Computed values

Calculations on a Si atom (in SiH3; bonded to 3 H, and to N of the surface) of the adsorbed product of the step SiH3(NSi2H6) → SiH3* + NSi2H6* on bare (100) face of TiN (0.86 nm⁻² coverage) with RPBE ΔSCF on r2SCAN+rVV10 geometries (remark: its lab check passed, but had no case like this; the program warned about the relaxation's electronic state; the product may have lower forms) yield a Si 2p3/2 binding energy (referenced to the Fermi level, calibrated to one measured line) of 101.66 eV.
Calculations on a surface Si atom (bonded to 2 Si and Ge, and to O of the adsorbate; 0.7 Å below the adsorbate-free surface's top heavy atom) beside intact adsorbed EtOH on bare Si0.5Ge0.5(100), with buckled dimers (p(2×2)) (coverage 0.82 per nm²) with r2SCAN ΔSCF on r2SCAN+rVV10 geometries (remark: one random arrangement of the alloy) yield a binding energy Eb of the silicon 2p3/2 level with respect to the vacuum level of the surface without adsorbates (calibrated to one measured line) of 105.04 eV, a Si 2p3/2 CLS relative to the substrate component of 0.83 eV, an initial-state component of the Si 2p3/2 binding energy shift with respect to the substrate line of 0.65 eV and a final-state relaxation term in BE(Si 2p3/2) − BE(substrate Si 2p3/2) of 0.18 eV.
Calculations on a surface Si atom (bonded to 4 N; 0.5 Å below the adsorbate-free surface's top heavy atom) beside reacted CHF3 (split into CHF (on N) and 2 × F (on Si)) on bare β-Si3N4(0001) (coverage 0.67 per nm²) with HSE06 ΔSCF on r2SCAN+rVV10 geometries (remark: its lab check passed, but had no case like this; the surface is metastable, as it has a lower form; other products may be lower; less sure, as electrons probably drifted into a level that the hole pulls down) yield a binding energy Eb of the silicon 2p3/2 level with respect to the vacuum level of the surface without adsorbates (calibrated to one measured line) of 108.55 eV and a Si 2p3/2 CLS relative to the substrate component of 1.74 eV.